Formula, Symmetry, Case, Functional, Remark, Result
the reactant complex of the gas-phase ligand exchange IrF6 + AlH3 → IrHF5 + AlH2F, -, quartet, r²SCAN-D4//ωB97X-D3(BJ), not checked against measurements; a structure keeps a stray imaginary mode; strong spin-orbit coupling is left out, ΔH(298 K) relative to separated reactants -181.9 kJ mol⁻¹
rutile SnO2, -, "nitrogen incorporated on the oxygen sublattice, charge +2, spin 1/2, about C1 symmetry, nucleus: O with 3 Sn at 2.07 to 2.09 Å, 2.55 Å from the atom with the most spin", r²SCAN on HSE06 geometries, this charge is never the stable one, nuclear quadrupole coupling constant of ¹⁷O 6.36 MHz; local spin population from Voronoi analysis 0.057 electrons
β-Si3N4, "P6_3/m, No. 176", "carbon at an interstitial site, M_tot = 1 μ_B at q = -1, M_tot = 0 μ_B at q = -2, metastable state at q = -2", HSE06, -, ΔQ (-1/-2) 4.33 amu^½ Å; ΔR_max between charge states -1 and -2 0.65 Å
MoP, "P-6m2, No. 187", "cleavage along the (0001) plane, isostructural with WC", r2SCAN, this method missed its lab check; leaves out plastic flow and lattice trapping, Griffith fracture toughness K_Ic 1.50 MPa m^0.5
hafnium-doped wurtzite AlN (6.25% of the cation sites) with 2.08% compensating cation vacancies, -, "(0001) film, +3% biaxial strain, one Al44Hf3N48 SQS, single-domain", PBEsol, not checked against measurements, elastic constant C11 302 GPa; elastic constant C12 101 GPa; elastic constant C13 107 GPa; elastic constant C33 202 GPa; elastic constant C44 114 GPa
the gas-phase dissociative ionization e⁻ + Si(iBu)F2 → SiF2⁺ + iBu + 2 e⁻, -, -, B2GP-PLYP-D3(BJ)//ωB97X-D3(BJ), not checked against measurements, thermochemical threshold at 0 K 12.31 eV
"monoclinic Hf0.5Zr0.5O2 of space group P21/c doped with La (6.25% of cation sites) and Ti (3.12% of cation sites), compensated by vacancies on 1.56% of O sites", -, "fully relaxed, single Zr15Hf14La2TiO63 SQS", r²SCAN+rVV10, not checked against measurements, E − E_Pca2_1 -15.7 meV per formula unit
Mo(110) (clean surface), -, "full inhibitor layer of butylamine (bound by BuNH2 → C4H10N* + ½ H2), 1.54 nm² slab cell, inhibitor loading 5.9 molecules/nm²", r²SCAN+rVV10, -, "mean d_N-Mo at the adsorbate-surface interface 2.19 Å; mean net Bader charge of the largest adsorbed fragment per molecule -0.58 e; change in cell dipole moment relative to the uninhibited surface, positive with the positive end outward 1.73 e Å"